Computed values

compound, symmetry, case, theory, S at carrier concentration 1e+18 cm⁻³ and T = 900 K [μV/K], S at carrier concentration 1e+19 cm⁻³ and T = 900 K [μV/K], S at carrier concentration 1e+20 cm⁻³ and T = 900 K [μV/K], S at carrier concentration 1e+21 cm⁻³ and T = 900 K [μV/K]
monoclinic AgGe2As3, Cc, mobile electrons, HSE06 + spin-orbit coupling, -5, -16, -92, -58